Relaxed structures from a DFT study of N on Si's site near the interface of pseudomorphic Si0.75Ge0.25 on Si(001)

They can include metastable forms and reference structures, such as a clean host or a free molecule. Learned potentials proposed many of the starting structures, and made any amorphous part.

A periodic cell (Ge30NSi209, charge -1), relaxed in r2SCAN:
240
Lattice="12.174 0 0 0 12.174 0 0 0 32.9198" pbc="T T T"
Si 7.886 0.591 0.71
Si 11.524 1.847 0.712
Si 3.011 3.023 0.73
Si 6.653 4.274 0.71
Ge 10.304 5.463 0.728
Si 1.799 6.663 0.715
Si 5.447 7.914 0.733
Ge 0.582 10.307 0.722
Si 4.24 11.559 0.736
Ge 9.089 9.114 0.757
Ge 12.119 0.025 2.127
Si 3.627 1.207 2.106
Ge 7.27 2.431 2.111
Si 10.918 3.626 2.124
Si 2.378 4.84 2.082
Si 6.075 6.089 2.086
Si 1.191 8.454 2.106
Si 4.827 9.729 2.108
Si 8.436 10.971 2.118
Si 9.705 7.271 2.164
Si 1.814 0.599 3.476
Si 5.436 1.786 3.5
Si 9.117 3.017 3.515
Si 0.557 4.268 3.459
Ge 4.225 5.468 3.473
Si 7.867 6.658 3.502
Si 11.549 7.88 3.491
Si 2.995 9.107 3.457
Si 6.636 10.354 3.493
Ge 10.232 11.586 3.568
Si 7.266 8.505 4.806
Si 10.942 9.7 4.841
Si 2.418 10.941 4.8
Ge 1.156 2.43 4.863
Ge 4.816 3.599 4.932
Si 12.151 6.064 4.872
Si 3.587 7.309 4.851
Si 6.031 12.164 4.89
Si 9.602 1.266 4.995
Ge 8.462 4.806 4.954
Si 1.813 6.647 6.242
Ge 5.452 7.892 6.219
Ge 9.108 9.077 6.212
Ge 0.595 10.351 6.225
Si 4.157 11.633 6.186
Si 11.492 1.817 6.279
Si 2.974 2.95 6.299
Si 10.356 5.452 6.274
Si 7.737 0.701 6.377
Si 6.624 4.152 6.411
Si 12.157 0.018 7.639
Si 3.737 1.219 7.632
Si 2.448 4.819 7.611
Si 6.071 6.065 7.629
Si 9.713 7.255 7.629
Si 1.212 8.482 7.581
Ge 4.85 9.823 7.571
Ge 8.525 10.987 7.609
Si 10.956 3.646 7.655
Si 7.104 2.401 7.987
Si 1.87 0.609 8.892
Si 9.121 3.063 9.023
Si 0.636 4.244 9.004
Si 4.327 5.284 8.977
Si 7.886 6.707 8.986
Ge 11.561 7.914 9.003
Ge 3.032 9.088 8.995
Si 6.654 10.508 8.966
Si 10.361 11.59 9.02
N 6.074 2.11 9.435
Ge 6.169 0.328 10.288
Si 1.322 2.408 10.317
Si 5.154 3.41 10.256
Si 2.4 10.986 10.32
Si 9.78 1.249 10.375
Si 8.523 4.902 10.373
Si 0.061 6.072 10.373
Ge 3.713 7.171 10.379
Ge 7.291 8.618 10.354
Si 10.969 9.777 10.398
Si 3.194 2.997 11.627
Ge 11.66 1.804 11.727
Ge 10.365 5.536 11.736
Si 0.644 10.351 11.742
Ge 4.261 11.681 11.651
Si 8.002 0.682 11.792
Si 6.739 4.284 11.76
Si 1.853 6.66 11.77
Si 5.517 7.889 11.766
Si 9.148 9.188 11.76
Si 3.636 1.253 13.13
Si 7.378 2.493 13.139
Si 2.542 4.821 13.054
Si 6.131 6.092 13.146
Si 9.725 7.364 13.125
Si 1.277 8.528 13.091
Ge 4.916 9.779 13.091
Si 8.552 10.996 13.138
Si 0.045 12.138 13.147
Ge 11.001 3.664 13.154
Si 1.857 0.583 14.503
Ge 5.511 1.845 14.502
Si 9.148 3.091 14.542
Si 0.723 4.25 14.459
Si 4.296 5.487 14.492
Si 7.941 6.719 14.516
Ge 11.591 7.964 14.485
Si 3.062 9.148 14.494
Si 6.749 10.375 14.518
Si 10.383 11.571 14.501
Ge 9.752 1.229 15.903
Ge 1.259 2.428 15.897
Si 4.901 3.693 15.898
Si 8.549 4.906 15.898
Ge 0.068 6.07 15.873
Si 3.687 7.32 15.855
Si 7.334 8.542 15.879
Si 10.974 9.783 15.905
Si 2.459 10.952 15.881
Si 6.108 12.165 15.901
Si 5.504 7.927 17.237
Si 7.904 0.603 17.286
Si 11.588 1.84 17.301
Si 3.103 3.065 17.279
Si 6.725 4.284 17.259
Si 10.373 5.478 17.264
Si 1.893 6.723 17.267
Si 9.152 9.144 17.256
Si 0.632 10.37 17.258
Si 4.277 11.565 17.254
Si 0.023 0.007 18.641
Si 3.68 1.222 18.627
Si 7.316 2.449 18.628
Si 10.97 3.665 18.644
Si 2.466 4.886 18.632
Si 6.106 6.106 18.62
Si 9.766 7.314 18.618
Si 1.24 8.538 18.622
Si 4.885 9.741 18.619
Si 8.534 10.956 18.637
Si 1.849 0.62 19.995
Si 5.496 1.833 19.997
Si 9.14 3.049 19.997
Si 0.63 4.278 19.992
Si 4.285 5.491 19.997
Si 7.933 6.707 19.983
Si 11.586 7.923 19.986
Si 3.06 9.141 19.991
Si 6.705 10.347 19.994
Si 10.362 11.569 19.995
Si 6.098 0.002 21.357
Si 9.747 1.22 21.358
Si 1.229 2.446 21.355
Si 4.88 3.659 21.359
Si 8.527 4.878 21.354
Si 0.011 6.098 21.357
Si 3.661 7.313 21.358
Si 7.314 8.523 21.358
Si 10.967 9.742 21.357
Si 2.449 10.965 21.358
Si 7.921 0.608 22.722
Si 11.573 1.833 22.718
Si 3.05 3.052 22.722
Si 6.703 4.265 22.722
Si 10.354 5.484 22.717
Si 1.833 6.703 22.722
Si 5.486 7.916 22.722
Si 9.138 9.133 22.721
Si 0.617 10.354 22.719
Si 4.27 11.571 22.723
Si 0 0.004 24.084
Si 3.652 1.221 24.084
Si 7.305 2.434 24.084
Si 10.956 3.655 24.083
Si 2.433 4.874 24.086
Si 6.085 6.088 24.087
Si 9.739 7.305 24.085
Si 1.217 8.527 24.086
Si 4.871 9.741 24.085
Si 8.523 10.956 24.087
Si 1.824 0.612 25.449
Si 5.476 1.827 25.448
Si 9.128 3.042 25.447
Si 0.605 4.263 25.45
Si 4.257 5.48 25.449
Si 7.911 6.695 25.449
Si 11.562 7.914 25.449
Si 3.041 9.134 25.448
Si 6.694 10.347 25.45
Si 10.347 11.566 25.449
Si 9.729 1.214 26.815
Si 1.207 2.435 26.815
Si 4.859 3.65 26.811
Si 8.51 4.864 26.812
Si 12.163 6.086 26.815
Si 3.64 7.305 26.81
Si 7.296 8.519 26.813
Si 10.948 9.738 26.814
Si 2.426 10.958 26.813
Si 6.075 12.171 26.812
Si 7.897 0.604 28.176
Si 11.553 1.821 28.179
Si 3.033 3.043 28.177
Si 6.68 4.256 28.176
Si 10.333 5.471 28.175
Si 1.815 6.696 28.177
Si 5.464 7.91 28.172
Si 9.119 9.129 28.177
Si 0.6 10.345 28.177
Si 4.247 11.565 28.18
Si 3.632 1.216 29.546
Si 7.278 2.426 29.54
Si 10.936 3.644 29.544
Si 2.418 4.868 29.54
Si 6.06 6.081 29.535
Si 9.716 7.295 29.536
Si 1.202 8.519 29.544
Si 4.851 9.732 29.539
Si 8.501 10.953 29.543
Si 12.157 12.166 29.544
Si 1.805 0.603 30.911
Si 5.454 1.821 30.915
Si 9.101 3.032 30.902
Si 0.592 4.252 30.902
Si 4.237 5.475 30.911
Si 7.88 6.692 30.895
Si 11.542 7.899 30.895
Si 3.03 9.123 30.911
Si 6.672 10.342 30.906
Si 10.326 11.56 30.905
Si 8.462 4.858 32.248
Si 10.918 9.717 32.248
Si 9.71 1.21 32.273
Si 1.19 2.428 32.276
Si 4.83 3.646 32.279
Si 12.161 6.078 32.258
Si 3.627 7.296 32.285
Si 7.252 8.506 32.265
Si 2.436 10.956 32.269
Si 6.059 12.164 32.276

A periodic cell (Ge30NSi209, charge -1), relaxed in r2SCAN:
240
Lattice="12.174 0 0 0 12.174 0 0 0 32.9198" pbc="T T T"
Si 7.923 0.571 0.706
Si 11.571 1.833 0.719
Si 3.046 3.007 0.726
Si 6.692 4.259 0.708
Si 1.837 6.657 0.723
Si 5.48 7.893 0.716
Ge 9.133 9.088 0.742
Ge 0.64 10.286 0.713
Si 4.275 11.54 0.731
Ge 10.367 5.443 0.751
Ge 0.027 0.005 2.111
Si 3.67 1.191 2.1
Ge 7.322 2.415 2.105
Si 2.413 4.822 2.079
Si 6.116 6.079 2.074
Si 1.239 8.449 2.125
Si 4.864 9.702 2.092
Si 8.489 10.941 2.097
Si 10.998 3.603 2.156
Si 9.752 7.26 2.169
Ge 4.254 5.47 3.446
Si 1.877 0.591 3.498
Si 5.483 1.763 3.482
Si 9.174 2.998 3.508
Si 0.648 4.228 3.522
Si 7.907 6.637 3.495
Si 11.598 7.857 3.504
Si 3.051 9.103 3.48
Si 6.686 10.298 3.456
Ge 10.32 11.533 3.51
Si 7.3 8.471 4.813
Si 10.998 9.683 4.847
Si 2.486 10.947 4.834
Si 6.118 12.117 4.826
Si 9.751 1.212 4.906
Ge 4.871 3.605 4.884
Ge 8.495 4.788 4.944
Si 0.011 6.038 4.894
Si 3.612 7.282 4.855
Ge 1.284 2.393 4.965
Si 7.908 0.598 6.21
Ge 5.483 7.814 6.221
Ge 9.156 9.042 6.205
Ge 0.646 10.357 6.241
Si 4.295 11.579 6.195
Si 11.552 1.807 6.3
Si 10.371 5.423 6.279
Si 1.835 6.642 6.258
Si 3.146 2.985 6.401
Si 6.647 4.121 6.375
Si 9.717 7.22 7.633
Si 1.227 8.483 7.597
Ge 4.905 9.742 7.576
Ge 8.602 10.956 7.595
Si 0.126 0.054 7.665
Si 4.038 1.184 7.718
Si 7.036 2.172 7.709
Si 10.858 3.597 7.671
Si 2.435 4.838 7.671
Si 6.037 5.986 7.666
N 5.662 1.308 8.464
Si 2.026 0.697 8.993
Si 8.941 2.97 8.996
Si 0.562 4.239 9.008
Si 7.878 6.639 8.976
Ge 11.555 7.913 9.005
Ge 3.023 9.154 9.006
Si 6.731 10.375 8.953
Si 10.441 11.601 9.013
Si 4.252 5.377 9.086
Ge 6.055 0.201 10.086
Si 9.74 1.232 10.355
Si 1.295 2.475 10.375
Si 4.887 3.551 10.406
Si 8.427 4.833 10.371
Si 0.012 6.073 10.387
Ge 3.655 7.268 10.403
Ge 7.299 8.527 10.36
Si 10.954 9.775 10.401
Si 2.377 11.01 10.361
Si 7.868 0.721 11.667
Ge 11.6 1.83 11.725
Ge 10.286 5.522 11.716
Ge 4.239 11.711 11.652
Si 3.057 3.155 11.776
Si 6.605 4.326 11.764
Si 1.796 6.699 11.79
Si 5.484 7.915 11.784
Si 9.118 9.194 11.756
Si 0.602 10.374 11.756
Si 3.59 1.306 13.116
Si 7.298 2.516 13.09
Si 9.68 7.368 13.122
Si 1.229 8.558 13.107
Ge 4.89 9.813 13.102
Si 8.459 11.041 13.067
Si 12.167 12.168 13.145
Ge 10.949 3.688 13.165
Si 2.416 4.912 13.176
Si 6.091 6.126 13.174
Si 1.819 0.607 14.493
Ge 5.464 1.867 14.497
Si 9.075 3.101 14.512
Si 0.62 4.305 14.532
Si 4.251 5.527 14.523
Si 7.898 6.755 14.534
Ge 11.539 7.98 14.489
Si 3.028 9.172 14.498
Si 6.717 10.407 14.519
Si 10.302 11.604 14.459
Si 6.071 0.02 15.901
Ge 9.701 1.254 15.888
Ge 1.218 2.449 15.9
Si 4.862 3.715 15.902
Si 8.502 4.921 15.889
Ge 12.163 6.116 15.928
Si 3.653 7.356 15.877
Si 7.306 8.578 15.892
Si 10.91 9.816 15.879
Si 2.419 10.979 15.878
Si 5.475 7.958 17.249
Si 0.582 10.391 17.24
Si 7.868 0.625 17.288
Si 11.545 1.853 17.293
Si 3.067 3.082 17.28
Si 6.688 4.303 17.262
Si 10.304 5.499 17.29
Si 1.854 6.748 17.279
Si 9.118 9.174 17.267
Si 4.241 11.586 17.253
Si 12.162 0.024 18.636
Si 3.652 1.241 18.628
Si 7.289 2.469 18.631
Si 10.938 3.679 18.645
Si 2.437 4.905 18.634
Si 6.078 6.128 18.622
Si 9.72 7.34 18.633
Si 1.202 8.567 18.621
Si 4.857 9.768 18.627
Si 8.506 10.983 18.645
Si 1.822 0.631 19.991
Si 5.472 1.847 19.998
Si 9.116 3.06 20.002
Si 0.604 4.288 19.991
Si 4.261 5.506 19.997
Si 7.898 6.726 19.997
Si 11.557 7.936 19.988
Si 3.031 9.161 19.991
Si 6.681 10.366 20
Si 10.339 11.584 20.001
Si 6.082 0.019 21.362
Si 9.732 1.234 21.364
Si 1.212 2.457 21.353
Si 4.864 3.673 21.359
Si 8.511 4.891 21.357
Si 12.168 6.109 21.356
Si 3.641 7.329 21.356
Si 7.29 8.542 21.367
Si 10.948 9.755 21.36
Si 2.43 10.981 21.36
Si 7.91 0.616 22.727
Si 11.563 1.84 22.72
Si 3.038 3.058 22.72
Si 6.692 4.272 22.724
Si 10.343 5.491 22.718
Si 1.82 6.71 22.721
Si 5.467 7.926 22.726
Si 9.124 9.141 22.725
Si 0.604 10.36 22.721
Si 4.257 11.58 22.724
Si 12.17 0.011 24.085
Si 3.648 1.23 24.086
Si 7.302 2.443 24.087
Si 10.953 3.663 24.085
Si 2.429 4.88 24.085
Si 6.081 6.096 24.086
Si 9.735 7.311 24.086
Si 1.213 8.533 24.087
Si 4.864 9.751 24.089
Si 8.519 10.964 24.091
Si 1.824 0.612 25.449
Si 5.477 1.827 25.449
Si 9.13 3.044 25.449
Si 0.607 4.264 25.45
Si 4.258 5.479 25.448
Si 7.912 6.695 25.449
Si 11.563 7.915 25.45
Si 3.041 9.134 25.451
Si 6.694 10.348 25.452
Si 10.348 11.568 25.452
Si 6.085 -0.001 26.815
Si 9.739 1.218 26.817
Si 1.216 2.435 26.814
Si 4.869 3.65 26.812
Si 8.52 4.865 26.813
Si -0.001 6.087 26.815
Si 3.653 7.304 26.811
Si 7.307 8.519 26.813
Si 10.957 9.739 26.814
Si 2.434 10.959 26.813
Si 7.913 0.601 28.178
Si 11.568 1.819 28.181
Si 3.046 3.035 28.175
Si 6.695 4.249 28.177
Si 10.348 5.466 28.176
Si 1.83 6.689 28.175
Si 5.484 7.9 28.173
Si 9.133 9.124 28.178
Si 0.613 10.341 28.176
Si 4.261 11.558 28.18
Si 3.654 1.21 29.544
Si 7.303 2.422 29.545
Si 10.959 3.643 29.548
Si 2.439 4.861 29.537
Si 6.087 6.071 29.54
Si 9.739 7.291 29.536
Si 1.226 8.513 29.539
Si 4.877 9.723 29.534
Si 8.525 10.95 29.544
Si 0.005 12.162 29.542
Si 1.831 0.592 30.908
Si 5.479 1.809 30.914
Si 9.132 3.023 30.908
Si 0.62 4.247 30.905
Si 4.263 5.459 30.907
Si 7.915 6.675 30.9
Si 11.572 7.891 30.891
Si 3.06 9.106 30.901
Si 6.699 10.331 30.902
Si 10.356 11.552 30.907
Si 10.96 9.709 32.245
Si 9.749 1.2 32.279
Si 1.224 2.419 32.272
Si 4.865 3.634 32.279
Si 8.512 4.845 32.265
Si 0.024 6.078 32.262
Si 3.657 7.279 32.278
Si 7.286 8.493 32.257
Si 2.478 10.939 32.255
Si 6.092 12.151 32.274

A periodic cell (Ge30NSi209, net moment 1 μB), relaxed in r2SCAN:
240
Lattice="12.174 0 0 0 12.174 0 0 0 32.9198" pbc="T T T"
Si 7.893 0.593 0.705
Si 11.532 1.85 0.71
Si 3.018 3.027 0.725
Si 6.66 4.278 0.705
Ge 10.315 5.466 0.728
Si 1.809 6.671 0.716
Si 5.455 7.919 0.728
Ge 0.59 10.31 0.719
Si 4.248 11.561 0.731
Ge 9.097 9.116 0.751
Ge 12.128 0.027 2.123
Si 3.634 1.211 2.097
Ge 7.282 2.435 2.103
Si 10.928 3.626 2.124
Si 2.387 4.843 2.08
Si 6.086 6.096 2.078
Si 1.198 8.463 2.11
Si 4.836 9.735 2.105
Si 8.448 10.974 2.11
Si 9.715 7.276 2.16
Si 1.827 0.603 3.47
Si 5.444 1.789 3.486
Si 9.124 3.02 3.511
Si 0.568 4.275 3.46
Ge 4.234 5.484 3.462
Si 7.875 6.663 3.497
Si 11.556 7.884 3.49
Si 3.008 9.114 3.46
Si 6.651 10.352 3.485
Ge 10.242 11.587 3.562
Si 7.278 8.508 4.803
Si 10.949 9.704 4.839
Si 2.42 10.95 4.804
Si 6.063 0 4.872
Ge 1.156 2.426 4.859
Ge 4.847 3.614 4.909
Ge 8.474 4.813 4.945
Si 12.155 6.068 4.873
Si 3.593 7.314 4.853
Si 9.618 1.267 4.985
Si 1.813 6.663 6.239
Ge 5.465 7.889 6.213
Ge 9.118 9.076 6.212
Ge 0.6 10.352 6.228
Si 4.212 11.585 6.17
Si 11.497 1.824 6.284
Si 2.982 3.032 6.267
Si 10.359 5.457 6.274
Si 7.76 0.695 6.37
Si 6.638 4.167 6.402
Si 3.542 1.171 7.521
Si 12.15 0.017 7.634
Si 2.433 4.85 7.63
Si 6.074 6.067 7.631
Si 9.715 7.256 7.631
Si 1.209 8.486 7.587
Ge 4.866 9.797 7.594
Ge 8.535 10.983 7.609
Si 10.941 3.648 7.654
Si 7.095 2.397 7.966
Si 1.821 0.595 8.972
Si 9.107 3.058 9.028
Si 0.617 4.247 9.008
Si 4.323 5.3 8.978
Si 7.887 6.706 8.987
Ge 11.559 7.914 9.007
Ge 3.029 9.081 9
Si 6.671 10.495 8.973
Si 10.363 11.588 9.029
N 5.91 2.056 9.299
Si 5.121 3.397 10.227
Ge 6.147 0.321 10.272
Si 1.302 2.432 10.346
Si 9.775 1.248 10.379
Si 8.516 4.9 10.375
Si 0.053 6.074 10.381
Ge 3.71 7.173 10.393
Ge 7.295 8.609 10.365
Si 10.968 9.774 10.405
Si 2.405 10.96 10.351
Si 3.187 2.997 11.639
Ge 11.643 1.805 11.746
Si 6.724 4.262 11.741
Ge 10.358 5.531 11.742
Ge 4.262 11.675 11.668
Si 7.986 0.684 11.783
Si 1.846 6.658 11.778
Si 5.517 7.886 11.773
Si 9.148 9.185 11.768
Si 0.635 10.343 11.759
Si 3.633 1.251 13.139
Si 7.369 2.489 13.14
Si 2.538 4.823 13.064
Si 6.121 6.075 13.136
Si 9.721 7.36 13.131
Si 1.271 8.522 13.104
Ge 4.916 9.771 13.104
Si 8.539 10.996 13.133
Ge 10.994 3.668 13.167
Si 0.04 12.136 13.157
Si 1.852 0.581 14.511
Ge 5.507 1.842 14.509
Si 9.139 3.088 14.546
Si 0.719 4.248 14.468
Si 4.293 5.484 14.498
Si 7.932 6.708 14.511
Ge 11.584 7.958 14.494
Si 3.058 9.145 14.502
Si 6.747 10.373 14.525
Si 10.371 11.571 14.501
Ge 9.746 1.228 15.907
Ge 1.256 2.426 15.904
Si 4.898 3.692 15.904
Si 8.543 4.903 15.902
Ge 0.066 6.068 15.883
Si 3.687 7.318 15.86
Si 7.33 8.533 15.879
Si 10.966 9.782 15.905
Si 2.456 10.95 15.887
Si 6.105 12.163 15.907
Si 5.502 7.925 17.242
Si 7.9 0.601 17.291
Si 11.584 1.838 17.304
Si 3.101 3.064 17.284
Si 6.721 4.283 17.265
Si 10.368 5.474 17.268
Si 1.892 6.721 17.272
Si 9.148 9.138 17.257
Si 0.626 10.368 17.259
Si 4.273 11.563 17.259
Si 0.02 0.005 18.643
Si 3.679 1.221 18.631
Si 7.314 2.447 18.632
Si 10.968 3.663 18.648
Si 2.465 4.885 18.637
Si 6.104 6.105 18.625
Si 9.764 7.312 18.62
Si 1.238 8.538 18.624
Si 4.883 9.74 18.623
Si 8.531 10.952 18.638
Si 1.847 0.619 19.997
Si 5.495 1.832 20.001
Si 9.139 3.047 20.001
Si 0.628 4.277 19.995
Si 4.285 5.49 20.001
Si 7.932 6.706 19.987
Si 11.585 7.921 19.988
Si 3.059 9.141 19.993
Si 6.704 10.346 19.997
Si 10.36 11.567 19.996
Si 6.099 0.001 21.36
Si 9.746 1.218 21.36
Si 1.229 2.445 21.357
Si 4.88 3.658 21.362
Si 8.527 4.877 21.357
Si 0.011 6.097 21.358
Si 3.661 7.313 21.36
Si 7.314 8.522 21.36
Si 10.967 9.741 21.358
Si 2.449 10.964 21.36
Si 7.921 0.608 22.724
Si 11.573 1.832 22.719
Si 3.05 3.051 22.723
Si 6.704 4.265 22.724
Si 10.354 5.483 22.719
Si 1.833 6.703 22.723
Si 5.486 7.916 22.724
Si 9.139 9.133 22.722
Si 0.617 10.354 22.72
Si 4.27 11.571 22.724
Si 0.002 0.004 24.084
Si 3.653 1.222 24.086
Si 7.307 2.434 24.085
Si 10.958 3.655 24.084
Si 2.434 4.874 24.087
Si 6.087 6.088 24.088
Si 9.741 7.305 24.086
Si 1.219 8.527 24.086
Si 4.873 9.742 24.086
Si 8.525 10.956 24.088
Si 1.825 0.612 25.449
Si 5.478 1.827 25.448
Si 9.131 3.042 25.448
Si 0.607 4.263 25.45
Si 4.259 5.48 25.449
Si 7.913 6.695 25.45
Si 11.564 7.915 25.449
Si 3.043 9.134 25.448
Si 6.696 10.348 25.45
Si 10.349 11.567 25.45
Si 9.733 1.216 26.815
Si 1.21 2.436 26.815
Si 4.862 3.651 26.811
Si 8.514 4.865 26.812
Si 12.167 6.087 26.814
Si 3.644 7.305 26.81
Si 7.299 8.52 26.813
Si 10.952 9.739 26.814
Si 2.429 10.959 26.812
Si 6.078 12.172 26.812
Si 7.902 0.606 28.175
Si 11.558 1.824 28.18
Si 3.037 3.044 28.176
Si 6.684 4.257 28.175
Si 10.337 5.472 28.175
Si 1.819 6.697 28.176
Si 5.468 7.911 28.172
Si 9.123 9.13 28.177
Si 0.603 10.347 28.176
Si 4.251 11.566 28.179
Si 3.637 1.218 29.544
Si 7.284 2.428 29.539
Si 10.942 3.648 29.544
Si 2.423 4.87 29.538
Si 6.066 6.082 29.535
Si 9.721 7.297 29.535
Si 1.207 8.521 29.542
Si 4.856 9.734 29.537
Si 8.506 10.955 29.541
Si 12.163 12.168 29.542
Si 1.81 0.606 30.908
Si 5.459 1.824 30.912
Si 9.108 3.035 30.9
Si 0.598 4.256 30.901
Si 4.243 5.478 30.908
Si 7.887 6.694 30.894
Si 11.548 7.901 30.893
Si 3.035 9.125 30.908
Si 6.677 10.345 30.902
Si 10.332 11.563 30.903
Si 8.472 4.86 32.248
Si 10.925 9.721 32.245
Si 9.718 1.212 32.27
Si 1.196 2.431 32.273
Si 4.838 3.649 32.276
Si 12.17 6.084 32.259
Si 3.634 7.3 32.282
Si 7.259 8.509 32.261
Si 2.443 10.959 32.265
Si 6.066 12.166 32.272
